crystal	space group	functional	energy of mixing ΔE_mix (reference states: SnSi₃ and SnGe₃, both in space group P3m1) [meV per atom]
SnSi₂Ge	P3m1	optB88-vdW	27.18